Simulation summary

Task: estimate the HISS result for the (110) surface plane of orthorhombic Mo₂C (11.1 Å film).
Answer: work function 3.84 eV
Measurements on Mo2C (phase not stated) find a work function of 4.74 eV.

Q: What does r²SCAN give for Se incorporated on the O sublattice (site 4 of 4) in Ba₃Sr₄O₇ (Immm, #71) (1 in 14)?
A: The substitution energy is 2.37 eV.

Task: estimate the LDA result for the (010) surface plane of Cs₂AgVS₄ (Fddd, #70) (13.9 Å film).
Answer: calculated band gap 0.85 eV

Q: What does optB88-vdW give for the (100) surface of HfZr5C4 (C2/m) (20.8 Å film)?
A: The work function is 2.85 eV.

Q: What does HSE06 give for Sc₈As₃Te₃Se (R-3m, #166)?
A: The density of states within about 0.4 eV of the Fermi level is 0.400 states/eV per atom.

Q: What does HSE06 give for the (110) surface plane of Ta₈V (I4/mmm, #139) (13.8 Å film) (remark: doubtful: it includes the strain energy of another functional's geometry)?
A: The surface energy is 2.54 J/m2.

Task: estimate the r²SCAN+rVV10 result for a two-dimensional structure of Hf₃SnSe₈ (P2/m, #10) (1 layer).
Answer: ionization energy 6.05 eV

Task: estimate the GGA-PBEsol result for MoAl (P4/nmm, #129).
Answer: formation energy -0.23 eV/atom